{"compound": "P4/mmm Sr2Nb5O9(001) on F-43m GaAs(100), fit 2", "method": "r2SCAN+rVV10 with HSE06 band edges", "remark": "this method failed a lab check: a barrier's change between two metals on one substrate", "φBn [eV]": 0.612, "φBp [eV]": 0.694}
{"compound": "fcc Pb(100)/orthorhombic perovskite NaMgF3(101) Schottky contact", "method": "r2SCAN+rVV10 with HSE06 band edges", "remark": "this method failed a lab check: a barrier's change between two metals on one substrate", "φBn [eV]": 3.33, "φBp [eV]": 6.28}